compound & symmetry & system & theory & relative enthalpy ΔH vs. the Cmcm polymorph [meV atom⁻¹] \\
\hline
RbHS & Cmc21 & at 3 GPa & DFT-LDA & -13.08 \\